DFT results

At the GLLB-SC level, hafnium orthosilicate [P-42_1m] (at a pressure of 2.5 GPa) shows a hole mass (harmonic mean over directions) of 2.245 m_e.